Simulation summary

| Compound | Space group | Case | Theory | Remark | Mean electron effective mass [electron masses] | experiment |
|---|---|---|---|---|---|---|
| Al2PAs | R3m | - | LDA | - | 0.32 | - |
| monoclinic ZrO2 | P21/c | +1.5% biaxial strain in the (001) plane | PBE | doubtful | 1.66 | - |
| SnWO5 | Pm | - | PBEsol | doubtful | 0.47 | - |
| anti-CdCl2-type caesium oxide | - | - | WC | - | 0.36 | - |
| NaZnCO3F | P-6m2 | at 4 GPa | mBJ | - | 0.56 | - |
| SnSi5C6 | C2 | at 5 GPa | PBEsol | - | 0.29 | - |
| CdPbO2 | P2_1/m | - | PBE+D3(BJ) | - | 0.38 | - |
| Cd2Sc2InGaO8 | C2/m | -3% biaxial strain in the (010) plane, other dimensions held | PBE | - | 0.27 | - |
| BeHgZnTe3 | Cm | - | r²SCAN | - | 0.12 | - |
| HgFI | P-4m2 | - | RPBE+D3 | - | 0.16 | - |
| Al3PAs2 | I-4m2 | - | LAK | doubtful | 0.35 | - |
| GeSiO4 | F-43m | - | LDA | - | 0.55 | - |
| YLuO3 | P3m1 | - | r²SCAN | - | 0.81 | - |
| KScHf2O6 | P4/mmm | - | PBEsol | doubtful | 0.86 | - |
| Zn2SSe | P3m1 | -1% biaxial strain in the (0001) plane | mBJ | - | 0.24 | - |
| Cu2O | Pn-3m | - | LDA | - | 0.92 | electron mass = 0.99 m_e (cuprite, polaron mass, before polaron correction) |
| Cs2LiLuCl6 | R-3m | - | LDA | - | 1.13 | - |
| θ-aluminum oxide | C2/m | +0.8% uniaxial strain along [010] | BLYP+D3(BJ) | - | 0.41 | - |
| MgAs2O6 | P4_2/mnm | - | PBE | - | 0.27 | - |
| beta-tin monosulfide | - | +2.4% uniaxial strain along [001], other dimensions held | rev-vdW-DF2 | - | 0.21 | unstrained SnS (orthorhombic, Pnma): electron mass = 0.45 m_e (density-of-states) |
| MoSSe | P-6m2 | +3% uniaxial strain along [11-20] | GFN1-xTB (tight binding) | doubtful: it relaxed to a cell whose proportions differ from the given one's by over 8% | 0.81 | - |
| open-framework silicon (Si24) | - | +1.5% biaxial strain in the (100) plane | GFN1-xTB (tight binding) | doubtful | 0.54 | unstrained Si (phase not stated): electron mass = 0.19 m_e (lowest value of the anisotropic mass) |
| InGa3Se3S | P3m1 | at 3 GPa | rev-vdW-DF2 | - | 0.10 | - |
| CaCu2O4 | I4_1/a | -1.5% biaxial strain in the (001) plane | BLYP+D3 | - | 2.71 | - |
| MgZn3O4 | P3m1 | - | PBEsol | - | 0.20 | - |
| cotunnite (lead(II) chloride) | - | +4.5% biaxial strain in the (001) plane, other dimensions held | r²SCAN | doubtful | 0.87 | - |
| BiSbSe2Te | P2/m | - | r2SCAN+D3(BJ) | - | 0.14 | - |
| CdMgGa4O8 | F-43m | - | PBEsol | - | 0.24 | - |
| PbB2SnO6 | R-3 | - | PBEsol | - | 0.50 | - |
| Pb2HfTiO6 | Fm-3m | +2.4% uniaxial strain along [110] | mBJ | - | 1.13 | - |
| Ga2CS | R3m | +2% uniaxial strain along [0001], other dimensions held | MS2 | - | 0.33 | - |
| NaGaTe2 | I-42d | on the lattice of AgGaTe2 | r²SCAN | doubtful | 0.65 | - |